DFT results

Calculations on thermal ALD of Ir on Ir(211) using Ir(CH2CHCH2)(CO)3 and H2 (doses: 10 Pa for 2 s then 100 Pa for 10 s, with 5 s purges) with a mean-field microkinetic model on rev-vdW-DF2 (worse than guessing on published processes) (remark: this model missed its lab check; every site acts as a step edge in the model; the precursor already loosens a ligand as it lands; the model has no sink for the precursor's carbon, so any that stays limits growth; by-products leave only because the model's crowding weakens their binding; unlimited, CVD-like growth from an endless supply of gas, with solid C favoured) yield a net Ir growth per cycle at 100 °C of 60 atoms/nm², a net Ir growth per cycle at 200 °C of 420 atoms/nm², a net Ir growth per cycle at 300 °C of 67 atoms/nm² and a net Ir growth per cycle at 400 °C of 190 atoms/nm².
Calculations on thermal ALD of IrSi on Si-terminated IrSi(011) (axes b < a < c) from Ir(Me-amd)(CO)2, then SiHCl3, then H2 (doses: 10 Pa for 2 s then 100 Pa for 10 s then 100 Pa for 10 s, with 5 s purges, Me-amd: N,N'-dimethylacetamidinate) with a mean-field microkinetic model on RPBE//rev-vdW-DF2 (worse than guessing on published processes) (remark: this model missed its lab check; growth from the precursor alone may be false; the precursor already loosens a ligand as it lands; the model has no sink for the precursor's carbon, so any that stays limits growth; unlimited, CVD-like growth from an endless supply of gas, off the film's composition, with solid C favoured) yield a net Ir growth per cycle at 300 °C of 6.6 atoms/nm², a net Si growth per cycle at 300 °C of 0.044 atoms/nm², a net Ir growth per cycle at 400 °C of 27 atoms/nm² and a net Si growth per cycle at 400 °C of 0.75 atoms/nm².